Task: estimate the HSE06 result for Ca$_3$Sn$_2$O$_7$ (No. 36).
Answer: calculated direct band gap 4.52 eV, calculated density 5.00 g/cm3 and energy above the lowest-energy combination of other phases 22 meV per atom

Task: estimate the HSE06 result for CaPbTe2 (R-3m).
Answer: calculated direct band gap 2.03 eV

Task: estimate the r2SCAN result for Cu$_2$ZnSiSeS$_3$ (No. 7).
Answer: calculated direct band gap 1.88 eV

Task: estimate the HSE06 result for SiTeSe (No. 14).
Answer: calculated direct band gap 2.52 eV

Task: estimate the r²SCAN+U result for CaZn$_3$Ti$_4$O$_{12}$ (No. 204).
Answer: calculated direct band gap 2.55 eV

Q: What does HSE06 give for Cs$_2$Mg$_2$Te$_3$ (No. 12)?
A: The calculated direct band gap is 2.59 eV and the calculated band gap with SOC is 2.44 eV.

Task: estimate the HSE06 result for ordered ZnTe$_{0.25}$S$_{0.75}$ (No. 215).
Answer: calculated direct band gap 2.30 eV

Q: What does HSE06 give for TlBaIO$_6$ (No. 149)?
A: The calculated direct band gap is 3.40 eV, the calculated band gap with SOC is 3.37 eV, the calculated density is 6.25 g/cm3 and the energy above the lowest-energy combination of other phases is -22 meV per atom.